We ran r2SCAN on MgRaPH (P3m1) (ε_biax = +1% in the (0001) plane) and found that its strain normal to the (0001) plane is -0.914 %. When NiHfP (P-6m2) (ε_biax = +1.2% in the (0001) plane) is calculated with r2SCAN, the strain normal to the (0001) plane is -1.141 %. When Cd4Hg2STe5 (P3m1) (+2% biaxial strain in the (0001) plane) is calculated with r2SCAN, the strain normal to the (0001) plane is -1.677 %. We ran HSE06 on CaRbSbI₆ (P312) (ε_biax = +1.5% in the (0001) plane) and found that its strain normal to the (0001) plane is -2.233 %. We ran r2SCAN on Cu₅Ge (R32) (ε_biax = +0.8% in the (0001) plane) and found that its strain normal to the (0001) plane is -0.602 %. When 1T-HfSe₂ (ε_biax = -1.2% in the (0001) plane) is calculated with r2SCAN+D3(BJ), the strain normal to the (0001) plane is 0.502 %. When SnAg₅ (P-62m) (ε_biax = -2% in the (0001) plane) is calculated with r2SCAN, the strain normal to the (0001) plane is 1.530 %. When Al₂In₃PSb₄ (R3m) (ε_biax = +2% in the (0001) plane) is calculated with r2SCAN, the strain normal to the (0001) plane is -1.054 %. When δ-AuSn (P63/mmc) (-2.4% biaxial strain in the (0001) plane) is calculated with r2SCAN, the strain normal to the (0001) plane is 2.110 %. We ran HSE06 on Ba₃Sb₂O₈ (R-3m) (ε_biax = -2.4% in the (0001) plane) and found that its strain normal to the (0001) plane is 1.587 %. We ran r2SCAN+D3(BJ) on Sn₂HfTe₆ (P-3m1) (ε_biax = +1% in the (0001) plane) and found that its strain normal to the (0001) plane is -1.184 %. We ran r2SCAN+rVV10 on ZrWS₂Se₂ (P3m1) (ε_biax = -0.8% in the (0001) plane) and found that its strain normal to the (0001) plane is 0.310 %.